Q: What does hybrid DFT (HSE06) give for an O vacancy with added F near the interface of amorphous HfO2 on amorphous SiO2 (model 2) (1.0 Å into the amorphous HfO2 from interface 1) (remark: one site in one model; a lower structure may be missing; not checked against measurements)?
A: The binding energy with respect to atomic F (positive = exothermic binding) at EF = EV of amorphous HfO2 is 3.14 eV and the binding energy of F relative to a free F atom (positive if bound), Fermi level at midgap of amorphous HfO2 is 5.92 eV.

Task: estimate the hybrid DFT (HSE06) result for the oxygen vacancy with added fluorine near the interface between HfSiO4 and (001) silicon (located 0.4 Å into the amorphous HfSiO4 film from interface 1, the upper (001) silicon surface) (remark: one site in one model; not checked against measurements).
Answer: energy required to remove the F atom to a free neutral atom at fixed defect charge +1 5.90 eV, dissociation energy to release a free F atom with the Fermi level at the VBM of Si (positive if bound) 5.86 eV, binding energy Eb with respect to a free F atom (EF at Si mid-gap, Eb > 0 if bound) 5.30 eV and fluorine binding energy referenced to the free atom for a Fermi level at the silicon conduction band edge (positive when bound) 4.74 eV

Task: estimate the DFT (r2SCAN) result for N on O's site with added F near the interface of amorphous Al2O3 on amorphous InGaZnO4 (6.5 Å into the amorphous InGaZnO4 from interface 1) (remark: one site in one model; includes a wider rearrangement of the stack; its depth differs with its charge; an unsure charge correction; not checked against measurements).
Answer: energy required to remove the F atom to a free neutral atom at fixed defect charge +4 4.66 eV

Q: What does r2SCAN+rVV10 give for an O vacancy with added F near the interface of amorphous Al2O3 on SnO(001) (2.7 Å into the SnO from interface 1) (remark: one site in one model; includes a wider rearrangement of the stack; not checked against measurements)?
A: The energy required to remove the F atom to a free neutral atom at fixed defect charge +1 is 4.91 eV.

Task: estimate the hybrid DFT (HSE06) result for an N dangling bond (backed by three Ga) with added F near the interface of SiO2 on the polar faces of GaN (1.0 Å into the GaN from interface 2, the N face, (000-1), of GaN against SiO2) (remark: one site in one model; the site was built around H, so may be tight; a lower structure may be missing; the passivant doesn't stay bonded at the defect; the defect moves or rebonds away from this site; not checked against measurements).
Answer: energy required to remove the F atom to a free neutral atom at fixed defect charge -1 1.82 eV and Eb vs. free F atom (EF = Ec of GaN, > 0 if bound) 2.81 eV

Task: estimate the hybrid DFT (HSE06) result for a nitrogen dangling bond with three Ga neighbours plus an added F atom, near the interface of a HfO2 on GaN(0001) stack (in the GaN, 1.2 Å away from interface 2 with HfO2, nitrogen face (000-1)) (remark: one site in one model; the site was built around H, so may be tight; a lower structure may be missing; the passivant doesn't stay bonded at the defect; the defect moves or rebonds away from this site; not checked against measurements).
Answer: energy required to remove the F atom to a free neutral atom at fixed defect charge -1 2.60 eV

Task: estimate the hybrid DFT (HSE06) result for a Si dangling bond (backed by two Si and one Ge, a model of the Pb1 centre) with added F near the interface of Si0.5Ge0.5(001)/SiO2 interface with Si0.5Ge0.5 pseudomorphically strained to Si (distance from interface 1 into the Si0.5Ge0.5: 1.0 Å) (remark: one site in one model; the site was built around H, so may be tight; a lower structure may be missing; not checked against measurements).
Answer: energy required to remove the F atom to a free neutral atom at fixed defect charge 0 5.35 eV, E_bind(F) (relative to the isolated atom, εF at the VBM of Si0.5Ge0.5, positive if exothermic) 5.35 eV, E_bind(F) (isolated-atom reference, exothermic positive, EF at midgap of Si0.5Ge0.5) 5.35 eV and Eb vs. free F atom (EF = Ec of Si0.5Ge0.5, > 0 if bound) 5.12 eV

Task: estimate the hybrid DFT (HSE06) result for O-deficient site (V_O) with added F close to the a-ZrO2/a-Al2O3 interface (in the amorphous ZrO2, 0.6 Å away from interface 1) (remark: one site in one model; not checked against measurements).
Answer: energy required to remove the F atom to a free neutral atom at fixed defect charge +1 6.19 eV and energy required to remove the F atom to a free atom, with the Fermi level at the CBM of amorphous ZrO2 5.14 eV

Task: estimate the hybrid DFT (HSE06) result for an O vacancy with added F near the interface of SiO2 on the polar faces of 4H-SiC (model 3) (0.8 Å into the amorphous SiO2 from interface 1, the Si face (0001) of 4H-SiC against SiO2) (remark: one site in one model; the passivant doesn't stay bonded at the defect; not checked against measurements).
Answer: energy required to remove the F atom to a free neutral atom at fixed defect charge 0 4.29 eV, E_bind(F) (isolated-atom reference, exothermic positive, EF at midgap of 4H-SiC) 4.29 eV and energy gain on capture of a neutral F atom from vacuum (Fermi level at the 4H-SiC conduction-band minimum, positive if exothermic) 5.16 eV

Task: estimate the DFT (r2SCAN) result for a near-interface V_O–F defect in the Al2O3/Al0.25Ga0.75N(0001) stack (1.1 Å from the N-face Al0.25Ga0.75N (000-1) interface (interface 2) into the amorphous Al2O3) (remark: one site in one model; a nearby site is lower; a lower state of another sort isn't counted; a lower structure may be missing; not checked against measurements).
Answer: E_bind(F) (relative to the isolated atom, εF at the VBM of Al0.25Ga0.75N, positive if exothermic) 6.03 eV

Q: What does HISS give for a regular Si-Si bond with an added F atom near the SiO2/Si0.75Ge0.25(001) interface, Si0.75Ge0.25 strained to Si (distance from interface 1 into the Si0.75Ge0.25: 1.6 Å) (remark: one site in one model; its depth differs with its charge; not checked against measurements)?
A: The energy required to remove the F atom to a free neutral atom at fixed defect charge 0 is 3.31 eV and the Eb vs. free F atom (EF = Ec of Si0.75Ge0.25, > 0 if bound) is 3.95 eV.

Q: What does hybrid DFT (HSE06) give for Al on Ga's site with added F near the interface of amorphous SiO2 on amorphous InGaZnO4 (model 2) (in the amorphous InGaZnO4, 2.3 Å away from interface 1) (remark: one site in one model; the passivant doesn't stay bonded at the defect; its depth differs with its charge; not checked against measurements)?
A: The binding energy of F relative to a free F atom (positive if bound), Fermi level at midgap of amorphous InGaZnO4 is 2.55 eV and the energy required to remove the F atom to a free atom, with the Fermi level at the CBM of amorphous InGaZnO4 is 3.86 eV.

Q: What does DFT (r2SCAN) give for a near-interface V_N–F defect in the Al2SiO5/GaN(0001) stack (in the GaN, 1.5 Å away from interface 1 with Al2SiO5, gallium face (0001)) (remark: one site in one model; its depth differs with its charge; not checked against measurements)?
A: The energy required to remove the F atom to a free neutral atom at fixed defect charge 0 is 5.27 eV.

Q: What does hybrid DFT (HSE06) give for O-deficient site (V_O) with added F close to the a-Hf0.5Zr0.5O2/a-SiO2 interface (in the amorphous Hf0.5Zr0.5O2, 0.3 Å away from interface 1) (remark: one site in one model; a lower structure may be missing; not checked against measurements)?
A: The binding energy with respect to atomic F (positive = exothermic binding) at EF = EV of amorphous Hf0.5Zr0.5O2 is 2.80 eV and the binding energy of F relative to a free F atom (positive if bound), Fermi level at midgap of amorphous Hf0.5Zr0.5O2 is 5.45 eV.

Task: estimate the HISS result for an N dangling bond (backed by two Si and one Ga) with added F near the interface of Si3N4 on the polar faces of Al0.25Ga0.75N (1.1 Å into the amorphous Si3N4 from interface 1, the metal face, (0001), of Al0.25Ga0.75N against Si3N4) (remark: one site in one model; the site was built around H, so may be tight; a lower structure may be missing; the passivant doesn't stay bonded at the defect; the defect moves or rebonds away from this site; not checked against measurements).
Answer: energy required to remove the F atom to a free neutral atom at fixed defect charge -1 1.19 eV, E_bind(F) (isolated-atom reference, exothermic positive, EF at midgap of Al0.25Ga0.75N) 1.19 eV and Eb vs. free F atom (EF = Ec of Al0.25Ga0.75N, > 0 if bound) 2.93 eV

Q: What does HISS give for carbon on the oxygen site with added fluorine near the interface of a-HfO2 on a-InGaZnO4 (in the amorphous InGaZnO4, 0.9 Å away from interface 1) (remark: one site in one model; includes a wider rearrangement of the stack; an unsure charge correction; not checked against measurements)?
A: The energy required to remove the F atom to a free neutral atom at fixed defect charge +3 is 5.07 eV and the energy required to remove the F atom to a free atom, with the Fermi level at the CBM of amorphous InGaZnO4 is 4.07 eV.

Task: estimate the HISS result for an O vacancy with extra F near the As-terminated In0.5Ga0.5As(001)/Al2O3 interface (depth 5.2 Å into a-Al2O3 above interface 1, the upper In0.5Ga0.5As(001) face with As termination) (remark: one site in one model; not checked against measurements).
Answer: energy required to remove the F atom to a free neutral atom at fixed defect charge +1 7.00 eV

Q: What does hybrid DFT (HSE06) give for a C dangling bond (backed by three Si) with added F near the interface of Al2O3 on 4H-SiC(0001) (1.0 Å into the 4H-SiC from interface 2, the C face, (000-1), of 4H-SiC against Al2O3) (remark: one site in one model; the site was built around H, so may be tight; a lower structure may be missing; involves a charge that breaks a bond of the interface's own; not checked against measurements)?
A: The E_bind(F) (isolated-atom reference, exothermic positive, EF at midgap of 4H-SiC) is 5.05 eV.